Task: estimate the DFT-LDA result for La1 Mo5 (space group P4/mmm, No. 123).
Answer: average DOS within approximately ±0.2 eV of the Fermi level 1.026 states/eV per atom

Task: estimate the B3LYP result for Al2 In1 N4 Sc1 (space group R-3m, No. 166) (-3.6% (0001) biaxial strain, out-of-plane dimension fixed).
Answer: theoretical bandgap energy 2.91 eV

Task: estimate the DFT (PBEsol) result for Sr1 Te2 (space group I4/mcm, No. 140) (remark: doubtful: differences from other cells or methods may come from unequal k-meshes, smearings or other settings).
Answer: average linear thermal expansion coefficient at 300 K 18.09 ×10⁻⁶ K⁻¹, linear thermal expansivity normal to the c-axis at 300 K 9.148 ×10⁻⁶ K⁻¹, linear thermal expansion coefficient parallel to the c axis at 300 K 35.96 ×10⁻⁶ K⁻¹ and macroscopic Grüneisen parameter at 300 K 1.618

Q: What does DFT (PBEsol) give for InGaB2P4 (space group Amm2)?
A: The atomic volume is 16.5 Å³ per atom.

Task: estimate the HSE06 hybrid DFT result for C1 Si1 Ta4 (space group P2/m, No. 10).
Answer: theoretical bandgap energy 0.00 eV

Q: What does rev-vdW-DF2 give for Au1 Cu2 Pd1 Pt1 (space group Cm, No. 8) (external pressure of 10 GPa)?
A: The theoretical bandgap energy is 0.00 eV.

Task: estimate the DFT (PBEsol) result for Cd1 S1 Se1 Zn1 (space group Cm, No. 8) (remark: without LO-TO splitting).
Answer: highest optical phonon frequency at Γ 299 cm⁻¹

Q: What does DFT (PBEsol) give for As1 Bi3 K1 Rb3 Sr4 (space group I4mm, No. 107)?
A: The maximum phonon frequency at Γ (simulation cell) is 150.5 cm⁻¹ and the mixing enthalpy with respect to I4mm KRb3Sr4Bi4 and I4mm KRb3Sr4As4 is 7.755 meV atom⁻¹.

Q: What does HSE06 hybrid DFT give for Lu2MoO6 (space group I-42m)?
A: The theoretical lowest direct band-gap energy E_dir is 5.275 eV.

Q: What does r2SCAN meta-GGA give for Be1 Mg3 Se1 Te3 (space group P3m1, No. 156)?
A: The conduction-band effective mass is 0.23 m_0.

Q: What does HSE06 hybrid DFT give for Mn3 S2 Te2 Zn1 (space group Pm, No. 6) (under +2.4% shear between [001] and [010])?
A: The largest local magnetic moment (spin contribution) is 4.526 μB, the strain-induced change in total energy is 0.582 meV atom⁻¹ and the tangential stress is 0.292 GPa.

Q: What does DFT-LDA give for Al3 Ni2 Pt1 (space group P4/mmm, No. 123)?
A: The minimum optical phonon frequency ω_min at the Γ point (imaginary modes negative) is 92.84 cm⁻¹.

Q: What does DFT-LDA give for Ca1 Cu2 P1 Si1 (space group I4mm, No. 107)?
A: The ΔE_f is -0.62 eV/atom.

Task: estimate the PBE0 result for Mg1 Se4 Te1 Zn4 (space group Imm2, No. 44) (at the lattice parameters of CdZn4Se4Te).
Answer: theoretical lowest direct band-gap energy E_dir 2.728 eV

Q: What does HISS give for Os2 Si1 Ti1 (space group Fm-3m, No. 225) (remark: doubtful)?
A: The theoretical bandgap energy is 1.04 eV.

Task: estimate the DFT (PBEsol) result for Co1 Hf1 Zn1 (space group Cmcm, No. 63) ([100] axis strained uniaxially by +1.5%) (remark: without LO-TO splitting).
Answer: highest optical phonon frequency at Γ 267 cm⁻¹

Task: estimate the revTPSS result for Y2RuMg (space group P4/mmm).
Answer: ΔE_f -0.24 eV/atom

Task: estimate the r2SCAN+rVV10 result for Au2 Ge1 Hg1 S2 Se2 (space group C2, No. 5).
Answer: conduction-band effective mass 0.34 m_0

Q: What does MACE-MPA-0 (machine-learned potential) give for Cu1 O4 Sr2 (space group I4/mmm, No. 139) (remark: without LO-TO splitting)?
A: The highest optical phonon frequency at Γ is 448 cm⁻¹.

Task: estimate the r2SCAN meta-GGA result for Pt2 Rb1 Se3 (space group R-3m, No. 166).
Answer: atomic volume 27.1 Å³ per atom

Q: What does r2SCAN meta-GGA give for Ag2 Ge1 S3 (space group Cc, No. 9)?
A: The ΔE_f is -0.31 eV/atom.
Measurements on Ag2 Ge1 S3 (Cmc21) find a formation enthalpy of -198 kJ/mol (298 K, EMF).

Q: What does HSE06 hybrid DFT give for Hg2 Mg4 S3 Te3 (space group P1, No. 1)?
A: The theoretical lowest direct band-gap energy E_dir is 1.903 eV.

Q: What does r2SCAN+D3(BJ) give for Br2 I2 Mn1 Pb1 (space group C2/m, No. 12)?
A: The D_calc is 5.389 g cm⁻³, the nearest-neighbor distance averaged over all atoms is 2.832 Å, the a-axis lattice constant is 14.89 Å, the b-axis lattice constant is 4.229 Å, the c is 7.520 Å and the conventional unit-cell parameter β is 118.4 °.

Q: What does PET-OMat-S (machine-learned potential) give for Ge1 Ni3 Zr8 (space group P422, No. 89)?
A: The atomic volume is 18.9 Å³ per atom.